Calculated properties

α-Al₂O₃ in R3̄c, nearest-neighbor V_Al–Zn_Al pair, charge -1, spin 3/2, about C1 symmetry, nucleus: Al with 6 O at 1.82 to 2.00 Å, 3.71 Å from the atom with the most spin, mean of 2 alike by hybrid DFT (HSE06) (remark: the ground state is unsure; the isotropic part lacks core polarization) -> aluminum-27 A-tensor principal value closest to zero -7.21 MHz, ²⁷Al principal hyperfine constant Aii (middle in magnitude) -8.56 MHz, largest-magnitude principal component of A(²⁷Al) -8.73 MHz
wurtzite AlN in P6₃mc, Sb_N center, charge +3, spin 3/2, about C3v symmetry, nucleus: Al with 4 N at 1.87 to 1.98 Å, 1 Sb at 2.54 Å and 3 Al at 2.55 Å, 2.54 Å from the atom with the most spin by hybrid DFT (HSE06) (remark: the ground state is unsure; the isotropic part lacks core polarization) -> aluminum-27 A-tensor principal value closest to zero -11.8 MHz, ²⁷Al principal hyperfine constant Aii (middle in magnitude) -15.3 MHz, largest-magnitude principal component of A(²⁷Al) -15.3 MHz